Task: estimate the LDA result for a sheet of Bi6Te6SeS2.
Answer: CBM depth below vacuum 4.90 eV

Q: What does GGA-PBE give for the (001) face of rocksalt NbC (Fm-3m) (13.5 Å thick film)?
A: The average nearest-neighbor distance is 2.183 Å, the slab thickness between the outermost nuclei is 11.30 Å and the shortest nearest-neighbor distance is 2.075 Å.

Task: estimate the PET-OMAD-S (machine-learned potential) result for trigonal Al3PAs2 (P3m1).
Answer: atomic volume 22.0 Å³ per atom

Task: estimate the GGA-PBE result for cubic BaSrHfTiO6 (F-43m).
Answer: atomic volume 13.5 Å³ per atom

Task: estimate the GGA-PBE result for tetragonal KLaTi2O6 (I-42m) (remark: without LO-TO splitting).
Answer: maximum zone-center phonon frequency (no LO-TO splitting) 773 cm⁻¹

Task: estimate the GGA-PBE result for Al3InSb2As2 (Cmm2).
Answer: As–neighbour distance averaged over the 4 closest atoms 2.573 Å

Task: estimate the GGA-PBEsol result for a (100) film of Pt2GeSi (about 7 Å thick (on the ordered crystal's own axes), with Pb for the outermost Ge).
Answer: density of states within about 0.2 eV of the Fermi energy 0.384 states/eV per atom

Task: estimate the GGA-PBEsol result for GeSiN2O (Cm).
Answer: atomic volume 12.8 Å³ per atom

Q: What does LDA give for monoclinic ordered Sn0.25Ge0.75Se (P2_1/m)?
A: The theoretical direct band gap is 0.596 eV.

Task: estimate the SCAN result for the (110) face of orthorhombic IrMoO5 (Amm2) (4.1 Å thick film) (remark: doubtful: it includes the strain energy of another functional's geometry).
Answer: surface energy γ 0.77 J/m^2

Task: estimate the r²SCAN result for a Ni_V center in orthorhombic V2HfMoO8 (Cmmm) (substitution level 1/4) (remark: doubtful: it includes the strain energy of another functional's geometry).
Answer: substitution energy E_sub 3.66 eV

Task: estimate the PET-OMat-S (machine-learned potential) result for trigonal PbSi3C4 (P3m1).
Answer: Voigt–Reuss–Hill shear modulus 122.7 GPa, VRH Young's modulus 294.4 GPa, stiffness matrix element C11 338.4 GPa, stiffness matrix element C12 78.24 GPa, stiffness matrix element C13 59.02 GPa and stiffness matrix element C33 404.8 GPa

Q: What does rev-vdW-DF2 give for an isolated sheet of orthorhombic BN (Fmm2) (N = 3 layers)?
A: The lowest optical phonon frequency at Γ (imaginary shown as negative) is -34.90 cm⁻¹.

Task: estimate the GGA-PBE result for the (010) face of monoclinic CoAgAs4 (P2_1/c) (9.0 Å thick film).
Answer: surface energy γ 0.50 J/m^2

Q: What does GGA-PBE give for the (11-20) face of trigonal CoNiCu (P3m1) (4.9 Å thick film)?
A: The net magnetization is 0.82 μB per atom.

Task: estimate the GGA-PBEsol result for a V_W[0] center in tetragonal WO3 (P4/mmm) (-0.5% biaxial strain in the (001) plane, 32-atom supercell) (remark: doubtful).
Answer: net spin magnetization integrated over the cell 0.118 μB and largest atomic spin magnetic moment 0.191 μB

Q: What does GGA-PBE give for orthorhombic MgCdZn2O4 (Amm2)?
A: The theoretical direct band gap is 0.738 eV.

Task: estimate the r²SCAN+D3(BJ) result for monoclinic TaSnS2Se2 (Pm).
Answer: density of states within about 0.4 eV of the Fermi energy 0.309 states/eV per atom

Task: estimate the LDA result for BiSbSeSTe (P2/m).
Answer: atomic volume 27.4 Å³ per atom

Q: What does r²SCAN give for monoclinic ordered GeS0.5Se1.5 (C2)?
A: The a-axis length is 10.97 Å, the lattice parameter b is 5.948 Å, the c-axis lattice parameter is 5.848 Å and the conventional-cell β is 121.1 °.

Q: What does GGA-PBE give for a P_C center in hexagonal NbMoCN (P6_3mc) (substitution level 1/8)?
A: The density of states within about 0.4 eV of the Fermi energy is 0.299 states/eV per atom.

Q: What does rSCAN give for the (100) face of orthorhombic ordered PbS0.5Se0.5 (Pmn2_1) (8.6 Å thick film)?
A: The CBM depth below vacuum is 3.46 eV.

Task: estimate the rVV10 result for a Ge_Sb center in triclinic Bi3SbSeTe5 (P1) (substitution level 1/4).
Answer: substitution energy E_sub 0.36 eV

Q: What does HSE06@PBE give for the (11-20) face of rhombohedral ordered ZnSe0.5Te0.5 (R3m) (6.3 Å thick film)?
A: The CBM depth below vacuum is 3.48 eV.